Calculated properties

Task: estimate the rev-vdW-DF2 result for Ni2Se3 (R-3m) (at 4.5 GPa).
Answer: volume 16.4 Å³ per atom